Simulation summary

gas-phase dissociative ionization e⁻ + HfEt(NMe2) → HfEt + NMe2⁺ (rearranged) + 2 e⁻ by CCSD(T)//ωB97X-D3(BJ) (remark: not checked against measurements; the spin-orbit correction may lower a closed shell slightly too much) -> thermochemical threshold energy at 0 K 9.86 eV
α-cristobalite SiO2 (101) slab, NH2 coverage 4.9 nm⁻², etch step (*O)3Si(NH2) + HCl(g) → (*O)3SiCl + NH3(g) (HCl replacing NH2), computational cell spanning 1.63 nm² in the surface plane by transition-state theory on HSE06-D3(BJ)//r²SCAN+rVV10 with a ωB97M-V cluster correction (remark: r2SCAN+rVV10 missed its lab check on barriers; a higher saddle may lie on the way; a lower path may exist; a proton is already shared or passed in the adsorbed state; the saddle covers only a later part of the step; the surface is metastable, as it has a lower form) -> log10 of the rate constant of crossing the barrier in s⁻¹ (from the adsorbed state, 25 °C) -6.4, log10 of the rate constant of crossing the barrier in s⁻¹ (from the adsorbed state, 250 °C) 2.1, log10 of the rate constant of crossing the barrier in s⁻¹ (from the adsorbed state, 600 °C) 6.7
amorphous indium-gallium oxide (1:2 In:Ga), O atom (bonded to 1 In and 2 Ga; 3.28 Å from the defect) at an O vacancy holding one H (charge -1; as H on metal; the missing O was bonded to 1 In and 2 Ga; nearest metals Ga at 1.7 Å, Ga at 1.9 Å, In at 2.2 Å, In at 3.2 Å and Ga at 3.5 Å) by LAK on r²SCAN geometries (remark: such values missed their lab check; a learned potential made the glass; the structure isn't a minimum in HSE06; metals trap two of the electrons, and in HSE06 such forms are almost never as stable as charge +1; the sign means little, as η is near 1) -> quadrupole coupling C_Q of ¹⁷O 3.79 MHz
hydroxylated α-Al2O3(0001), with 15.3 bridging OH per nm², band of the O-H stretch of OH bonded to two Al (the higher in wavenumber of 2 such; 3 modes per cell) at the reacting site before the step Ru(dmbd)(CO)3 → Ru(dmbd)(CO)2* + CO (dmbd = 2,3-dimethylbutadiene), 1.4 nm² cell by rev-vdW-DF2 (remark: such values missed their lab check in r2SCAN+rVV10) -> harmonic wavenumber (intensity-weighted mean) 3732 cm-1